First-principles data

formula; system; method; remark; result
CoCp(CO)2 adsorbed on amorphous Si3N4 with 4.3 NH2 and 4.3 NH per nm²; molecular adsorption, coverage 0.86 nm⁻²; ωB97M-V//r2SCAN+rVV10; "not checked against measurements; one small patch, and a learned potential made the glass; the surface is metastable, as it has a lower form"; E_ads (negative for stable adsorption) -0.77 eV
Si(OMe)4 adsorbed on α-cristobalite SiO2(101) with 4.9 single silanols per nm²; molecular adsorption, coverage 0.61 nm⁻²; RPBE-D3//r2SCAN+rVV10; the same calculation in r2SCAN+rVV10 missed its lab check; E_ads (negative for stable adsorption) -0.88 eV
CHF3 adsorbed on Si0.5Ge0.5(100)-(2×1), with one Cl on each dimer atom; coverage 0.82 per nm², intact; r2SCAN+rVV10; "not checked against measurements; one random arrangement of the alloy"; E_ads (negative for stable adsorption) -0.20 eV
CH3 adsorbed on the Co/Si-terminated CoSi2(110) surface; -; optB88-vdW//rev-vdW-DF2; the same calculation in rev-vdW-DF2 missed its lab check; "adsorption energy (negative values indicate binding) -2.28 eV; formation energy referenced to gas-phase CH4 and H2 0.13 eV"
Si2Cl6 on mono-Cl-terminated Ge(100)-(2×1), both dimer atoms carrying one Cl each; molecular adsorption, coverage 0.78 nm⁻²; ωB97M-V//r2SCAN+rVV10; not checked against measurements; E_ads (negative for stable adsorption) -0.46 eV
GaMe3 adsorbed on Mo(110), with half a layer of O in threefold hollows (2×1); molecular adsorption, coverage 0.89 nm⁻²; vdW-DF2; "not checked against measurements; at best metastable, as a reacted form is lower in r2SCAN+rVV10"; E_ads (negative for stable adsorption) -0.66 eV
AlCl3 adsorbed on bare Cu(100); coverage 0.99 per nm², intact; RPA@PBEsol//r2SCAN+rVV10; "not checked against measurements; counts from the monomer, though the vapour can be largely dimers"; E_ads (negative for stable adsorption) -1.26 eV
PCl3 adsorbed on Si(111), with one H on each top Si atom; coverage 0.87 per nm², intact; r2SCAN+rVV10; not checked against measurements; E_ads (negative for stable adsorption) -0.33 eV
bis(1,4-di-tert-butyl-1,4-diazabutadiene)cobalt adsorbed on hydroxylated α-Al2O3(0001), with 15.3 bridging OH per nm²; molecular adsorption, coverage 0.73 nm⁻²; r2SCAN+rVV10; not checked against measurements; E_ads (negative for stable adsorption) -1.11 eV
H2O adsorbed on hydroxylated wurtzite ZnO(0001), with 5.6 bridging OH per nm²; coverage 0.92 per nm², intact; rev-vdW-DF2//r2SCAN+rVV10; "not checked against measurements; the slab has an unscreened polarization field; a bond of the surface opens"; E_ads (negative for stable adsorption) -1.10 eV
SiH3(NMe2) adsorbed on TiN(111), with a full layer of O in the places of the next N; molecular adsorption, coverage 1.08 nm⁻²; rev-vdW-DF2; "not checked against measurements; an idealized termination; a bond of the surface opens"; E_ads (negative for stable adsorption) -0.85 eV
Al(CH3)2Cl adsorbed on Ru(0001); -; r2SCAN+rVV10//rev-vdW-DF2; "the same calculation in rev-vdW-DF2 missed its lab check; some starts fell apart, so it may be short-lived"; "adsorption energy (negative values indicate binding) -2.35 eV; formation energy relative to Al(s), CH4(g), HCl(g) and H2(g) -2.12 eV"
CH2NH adsorbed on Si-terminated ZrSi2(021) (axes c < a < b); -; RPBE//rev-vdW-DF2; the same calculation in rev-vdW-DF2 missed its lab check; "adsorption energy (negative values indicate binding) -1.17 eV; formation energy E_f with respect to gaseous CH4, NH3 and H2 1.29 eV"
AlMe2(OiPr) adsorbed on hydroxylated anatase TiO2(001), with 4.7 terminal OH per nm²; molecular adsorption, coverage 0.78 nm⁻²; r2SCAN+rVV10; "not checked against measurements; the real surface's reconstruction is left out; counts from the monomer, though the vapour can be largely dimers"; E_ads (negative for stable adsorption) -2.36 eV
HNEtMe adsorbed on bare Ir(111); molecular adsorption, coverage 0.98 nm⁻²; vdW-DF2; the same calculation in r2SCAN+rVV10 missed its lab check; E_ads (negative for stable adsorption) -1.09 eV
C2H6 adsorbed on 4H-SiC(0001), with one OH on each top Si atom; coverage 1.02 per nm², intact; HSE06-D3//r2SCAN+rVV10; "not checked against measurements; an idealized termination"; E_ads (negative for stable adsorption) -0.21 eV
SiH2Cl2 adsorbed on the Si-terminated TiSi(210) surface (b < c < a); -; r2SCAN+rVV10//rev-vdW-DF2; the same calculation in rev-vdW-DF2 missed its lab check; "adsorption energy (negative values indicate binding) -1.48 eV; formation energy E_f with respect to gaseous HCl, SiH4 and H2 -3.14 eV"
Si2H6 adsorbed on bare monoclinic HfO2(-111); coverage 0.76 per nm², intact; rev-vdW-DF2//r2SCAN+rVV10; "not checked against measurements; at best metastable, as a reacted form is lower in r2SCAN+rVV10"; E_ads (negative for stable adsorption) -0.82 eV
SiClF3 on the Si/Ti-terminated C54 TiSi2(131) surface (a < b < c setting); -; rev-vdW-DF2; this method missed its lab check; "adsorption energy (negative values indicate binding) -0.60 eV; formation energy ΔEf with respect to gaseous HF, SiH4, HCl and H2 -5.24 eV"
MoOCl adsorbate on the mixed molybdenum/nitrogen termination of beta-Mo2N(001); -; r2SCAN+rVV10//rev-vdW-DF2; the same calculation in rev-vdW-DF2 missed its lab check; "adsorption energy (negative values indicate binding) -5.95 eV; formation energy relative to Mo(s), HCl(g), H2O(g) and H2(g) -2.68 eV"
Al(EtCp) adsorbed on Al/Co-terminated CoAl(110); -; rev-vdW-DF2; this method missed its lab check; "adsorption energy (negative values indicate binding) -3.20 eV; ΔEf (vs. Al(s), CH4(g), H2(g)) 4.65 eV"
CH3 adsorbed on hydroxylated m-ZrO2(-111), 4.5 bridging OH nm⁻²; molecular adsorption, coverage 0.75 nm⁻²; HSE06-D3//r2SCAN+rVV10; not checked against measurements; E_ads (negative for stable adsorption) -0.43 eV
SiF4/NiSi(010) adsorption system, bare substrate, Pnma axes with b < a and b < c; molecular adsorption, coverage 0.89 nm⁻²; vdW-DF2; "not checked against measurements; the thin slab distorts; the surface is metastable, as it has a lower form; at best metastable, as a reacted form is lower in r2SCAN+rVV10"; E_ads (negative for stable adsorption) -0.21 eV
CH3CH2OH adsorbed on CO-precovered Rh(111) with 9.9 CO per nm²; supercell area of 1.01 nm²; optB88-vdW//rev-vdW-DF2; the same calculation in rev-vdW-DF2 missed its lab check on clean surfaces; "adsorption energy (negative values indicate binding) -0.84 eV; adsorption energy difference from the bare surface (positive if weaker) -0.03 eV"